Simulation summary

Crystal	Space group	Case	Theory	Work function [eV]
Pt2Mo-type MoNi2	-	(001) slab, terminated by Ni over Mo	r2SCAN	5.16
Zr3TiZn8	R3m	(01-12) surface, ending in 2 Zr over 2 Zn	r2SCAN	3.59
SrMgAu	Pnma	(001) slab, terminated by Sr over Au	r2SCAN	2.49
BaPd2Si2	Cmcm	(001) surface, ending in half a plane of Ba over Si	r2SCAN	1.22
GeV4Se8	I-4m2	(101) slab, terminated by V over 2 Se	r2SCAN	4.20
D023 hafnium trialuminide	-	(001) slab, terminated by Al over Hf	r2SCAN	4.19
MnCoGa	I4mm	(101) slab, terminated by a half-occupied layer of Mn over Co	r2SCAN	3.93
SrLaGa4	P6/mmm	(10-10) slab, terminated by SrLa over 2 Ga	r2SCAN	2.38
Ti9O2N4	P-3c1	(0001) slab, terminated by a half-occupied layer of O over N	r2SCAN	4.83
Nb3VS6	P6322	(10-10) slab, terminated by Nb2S4 over Nb2VS4	r2SCAN	4.32
BaLaZn2Ge2	P-3m1	(0001) slab, terminated by Ba over ZnGe	r2SCAN	2.93
CaNiGe	P4/nmm	(101) slab, terminated by Ge over Ni	r2SCAN	4.09